## baddeleyite-type HfO2, interstitial H atom neighboring an interstitial N atom, spin magnetic moments of 0 and 1 μB in charge states +2 and +1, respectively, metastable in charge state +1
HISS results
remark: one charge is never the lowest (negative U); such values missed their lab check
relaxation energy in charge state +2, from the equilibrium geometry of charge state +1: 1.23 eV
HR factor, q = +2, starting at the q = +1 geometry: 32
effective phonon energy ħΩ in charge state +2, along the +2/+1 configuration coordinate: 33 meV
effective phonon energy ħΩ in charge state +1, along the +2/+1 configuration coordinate: 32 meV